Simulation summary

Calculations on InGaPSb (P3m1) with DFT (PBEsol) yield a lattice parameter a of 4.217 Å, a c of 14.01 Å, a theoretical density of 5.191 g/cm³ and an average nearest-neighbor distance ⟨d_NN⟩ of 2.539 Å.

With DFT (PBE), we obtain for Cr2Fe2Ge2Lu (Pnnm) a lattice parameter a of 6.709 Å, a b of 7.575 Å and a c of 3.930 Å.

With DFT (r2SCAN), we obtain for B2 AlNi (under 12 GPa pressure) a lattice parameter a of 2.805 Å, a theoretical density of 6.445 g/cm³, an average nearest-neighbor distance ⟨d_NN⟩ of 2.429 Å, a d_min(Al–first shell) of 2.429 Å, a maximum distance from Al to its first-shell neighbors of 2.429 Å and a volume change of -5.793 %. As measured, AlNi (B2, Pm-3m) at ambient pressure has a = 2.882 Å. As measured, AlNi (Pm-3m) at ambient pressure has a density of 5.86 g/cm³.

Calculations on Co6NbTa (P4/mmm) (biaxially strained by +1.6% in the (001) plane) with DFT (PBEsol) yield a lattice parameter a of 5.163 Å, a c of 3.540 Å, a theoretical density of 11.04 g/cm³, an average nearest-neighbor distance ⟨d_NN⟩ of 2.541 Å, a d_min(Nb–first shell) of 2.539 Å and a maximum distance from Nb to its first-shell neighbors of 2.582 Å.

With DFT (PBEsol), we obtain for RbCuTiN2 (P-4m2) (-1.6% biaxial strain in the (110) plane) a lattice parameter a of 3.548 Å, a c of 6.329 Å, a theoretical density of 4.688 g/cm³, an average nearest-neighbor distance ⟨d_NN⟩ of 2.173 Å, a d_min(Ti–first shell) of 2.004 Å and a maximum distance from Ti to its first-shell neighbors of 2.004 Å.

With DFT (PBEsol), we obtain for HfN2W (P-6m2) a lattice parameter a of 2.941 Å, a c of 5.669 Å, a theoretical density of 15.26 g/cm³ and an average nearest-neighbor distance ⟨d_NN⟩ of 2.175 Å.

Calculations on S3SeW2 (Pmm2) (uniaxial strain ε = +1% along [001]) with PBE+D3(BJ) yield a lattice parameter a of 3.179 Å, a b of 12.32 Å, a c of 5.567 Å, a theoretical density of 8.268 g/cm³, an average nearest-neighbor distance ⟨d_NN⟩ of 2.430 Å and a d_min(Se–first shell) of 2.523 Å.

Calculations on B5CMg3 (Amm2) (biaxially strained by +2.4% in the (010) plane) with DFT (PBE) yield a lattice parameter a of 3.600 Å, a b of 2.990 Å, a c of 16.07 Å, a theoretical density of 2.669 g/cm³, an average nearest-neighbor distance ⟨d_NN⟩ of 1.982 Å and a d_min(B–first shell) of 1.686 Å.

With DFT (PBE), we obtain for CGeSiSn (R3m) a lattice parameter a of 3.770 Å, a c of 18.57 Å, a theoretical density of 5.041 g/cm³, an average nearest-neighbor distance ⟨d_NN⟩ of 2.114 Å, a d_min(Si–first shell) of 1.902 Å and a maximum distance from Si to its first-shell neighbors of 1.902 Å.

With DFT (PBEsol), we obtain for PbSeSnTe (P21/m) a lattice parameter a of 8.738 Å, a b of 4.372 Å, a c of 12.42 Å, a theoretical density of 7.453 g/cm³, an average nearest-neighbor distance ⟨d_NN⟩ of 3.031 Å and a β (conventional cell) of 90.07 deg.

Calculations on CSi7 (Amm2) (uniaxial strain ε = +0.5% along [010]) with DFT (PBEsol) yield a lattice parameter a of 3.631 Å, a b of 7.402 Å, a c of 10.35 Å, a theoretical density of 2.490 g/cm³, an average nearest-neighbor distance ⟨d_NN⟩ of 2.143 Å and a d_min(C–first shell) of 1.991 Å.

Calculations on Pb3Si5C4 (P3m1) (at 4 GPa) with DFT (PBEsol) yield a lattice parameter a of 3.309 Å, a c of 20.57 Å, a theoretical density of 6.897 g/cm³, an average nearest-neighbor distance ⟨d_NN⟩ of 2.047 Å, a d_min(C–first shell) of 1.625 Å and a maximum distance from C to its first-shell neighbors of 1.835 Å.

Calculations on PbS5Sn4 (I4/mmm) (uniaxial strain ε = -1% along [001]) with DFT (PBEsol) yield a lattice parameter a of 4.085 Å, a c of 28.58 Å, a theoretical density of 5.865 g/cm³, an average nearest-neighbor distance ⟨d_NN⟩ of 2.824 Å, a d_min(S–first shell) of 2.801 Å and a maximum distance from S to its first-shell neighbors of 2.925 Å. In experiments on unstrained PbS5Sn4 (montesite), the density is 5.66 g/cm³ (natural, massive; species status uncertain).

Calculations on Br3Cl3Ru2 (Amm2) (uniaxial strain ε = +2% along [100]) with rev-vdW-DF2 yield a lattice parameter a of 5.834 Å, a b of 10.75 Å, a c of 6.220 Å, a theoretical density of 4.668 g/cm³, an average nearest-neighbor distance ⟨d_NN⟩ of 2.421 Å and a d_min(Ru–first shell) of 2.378 Å.

Calculations on BaCaO6V2 (Cmcm) with PBE+U yield a lattice parameter a of 7.782 Å, a b of 7.931 Å and a c of 7.805 Å.

With DFT (PBEsol), we obtain for Ba2F3H3Na2 (P-4m2) (under 6 GPa pressure) a lattice parameter a of 4.057 Å, a c of 8.082 Å, a theoretical density of 4.753 g/cm³, an average nearest-neighbor distance ⟨d_NN⟩ of 2.166 Å, a d_min(F–first shell) of 2.033 Å and a maximum distance from F to its first-shell neighbors of 2.080 Å.

Calculations on Ag2FeLuO4 (C2/m) with DFT (PBE) yield a lattice parameter a of 12.65 Å, a b of 3.269 Å, a c of 5.569 Å, a theoretical density of 7.440 g/cm³, an average nearest-neighbor distance ⟨d_NN⟩ of 2.081 Å and a β (conventional cell) of 98.28 deg.

With DFT (PBEsol), we obtain for Al2CoRu (P4/mmm) a lattice parameter a of 2.911 Å, a c of 5.802 Å, a theoretical density of 7.229 g/cm³, an average nearest-neighbor distance ⟨d_NN⟩ of 2.504 Å, a d_min(Al–first shell) of 2.490 Å and a maximum distance from Al to its first-shell neighbors of 3.000 Å.

Calculations on O7Sc3Ta (C2221) (biaxially strained by +2% in the (001) plane) with DFT (PBE) yield a lattice parameter a of 7.451 Å, a b of 10.30 Å, a c of 7.052 Å, a theoretical density of 5.248 g/cm³, an average nearest-neighbor distance ⟨d_NN⟩ of 2.035 Å and a d_min(Ta–first shell) of 1.913 Å.

Calculations on Cd2Si2S3Te3 (C2/m) with rev-vdW-DF2 yield a lattice parameter a of 18.73 Å, a b of 3.824 Å, a c of 7.044 Å, a theoretical density of 5.327 g/cm³, an average nearest-neighbor distance ⟨d_NN⟩ of 2.504 Å and a β (conventional cell) of 110.1 deg.

Calculations on Dy4Ni9Ge2Si3 (R-3m) with DFT (PBE) yield a lattice parameter a of 5.208 Å and a c of 34.00 Å.

With DFT (PBEsol), we obtain for ZrN (P63/mmc) (-0.5% uniaxial strain along [0001]) a lattice parameter a of 3.166 Å, a c of 5.410 Å, a theoretical density of 7.441 g/cm³, an average nearest-neighbor distance ⟨d_NN⟩ of 2.274 Å, a d_min(N–first shell) of 2.274 Å and a maximum distance from N to its first-shell neighbors of 2.274 Å. As measured, unstrained ZrN (cubic, Fm-3m) has a density of 7.32 g/cm³ (293 K).

Calculations on Pb4SSe3 (Pmm2) (started as Pmm2) with r²SCAN+rVV10 yield a lattice parameter a of 4.309 Å, a b of 12.22 Å, a c of 4.318 Å, a theoretical density of 8.015 g/cm³, an average nearest-neighbor distance ⟨d_NN⟩ of 3.002 Å and a minimum distance from Pb to any other atom of 2.946 Å.

Calculations on MoNbSe8W2 (Pmm2) (uniaxial strain ε = -1.2% along [001]) with PBE+D3(BJ) yield a lattice parameter a of 3.323 Å, a b of 12.64 Å, a c of 5.673 Å, a theoretical density of 8.277 g/cm³, an average nearest-neighbor distance ⟨d_NN⟩ of 2.532 Å and a d_min(W–first shell) of 2.523 Å.

Calculations on N5Nb3Ta2 (Cm) (biaxially strained by +1% in the (001) plane) with DFT (PBE) yield a lattice parameter a of 12.77 Å, a b of 2.987 Å, a c of 5.845 Å, a theoretical density of 10.64 g/cm³, an average nearest-neighbor distance ⟨d_NN⟩ of 2.227 Å and a d_min(Nb–first shell) of 2.223 Å.

With DFT (PBE), we obtain for Sr2ZrRuO6 (P4/mmm) (at 2 GPa) a lattice parameter a of 4.064 Å, a c of 8.102 Å, a theoretical density of 5.752 g/cm³ and an average nearest-neighbor distance ⟨d_NN⟩ of 2.168 Å.

With DFT (PBE), we obtain for Ge5Ho2Ni3 (Ibam) a lattice parameter a of 9.748 Å, a b of 11.55 Å and a c of 5.878 Å.

With r²SCAN+D3(BJ), we obtain for HfNbSe4 (P2/m) (at 3 GPa) a lattice parameter a of 5.957 Å, a b of 3.553 Å, a c of 6.181 Å, a theoretical density of 7.454 g/cm³, an average nearest-neighbor distance ⟨d_NN⟩ of 2.600 Å and a d_min(Se–first shell) of 2.593 Å.

With DFT (r2SCAN), we obtain for Bi2FeO6Ru (R3) (uniaxial strain ε = +0.8% along [0001]) a lattice parameter a of 5.616 Å, a c of 13.82 Å, a theoretical density of 8.850 g/cm³, an average nearest-neighbor distance ⟨d_NN⟩ of 2.078 Å, a d_min(Fe–first shell) of 1.974 Å and a maximum distance from Fe to its first-shell neighbors of 2.127 Å.

With DFT (PBEsol), we obtain for AlGa3N6Sc2 (P3m1) (uniaxial strain ε = -1% along [0001]) a lattice parameter a of 3.051 Å, a c of 14.55 Å, a theoretical density of 5.806 g/cm³, an average nearest-neighbor distance ⟨d_NN⟩ of 2.120 Å, a d_min(Ga–first shell) of 2.113 Å and a maximum distance from Ga to its first-shell neighbors of 2.149 Å.

Calculations on CaFCl (P63/mmc) with DFT (PBE) yield a lattice parameter a of 3.926 Å, a c of 8.414 Å, a theoretical density of 2.795 g/cm³, an average nearest-neighbor distance ⟨d_NN⟩ of 2.542 Å, a d_min(Cl–first shell) of 3.092 Å and a maximum distance from Cl to its first-shell neighbors of 3.092 Å.

Calculations on Ba2SbTaO6 (Fm-3m) with DFT (LDA) yield a lattice parameter a of 8.404 Å, a theoretical density of 7.535 g/cm³, an average nearest-neighbor distance ⟨d_NN⟩ of 2.196 Å, a d_min(Ta–first shell) of 1.968 Å and a maximum distance from Ta to its first-shell neighbors of 1.968 Å.